DFT (r2SCAN) predicts that Ag2Mn2TaS6 [No. 12] has a mean Bader charge (Ag) of 0.54 e, a mean Bader charge (Mn) of 1.30 e, a mean Bader charge (Ta) of 2.21 e and a mean Bader charge (S) of -0.98 e.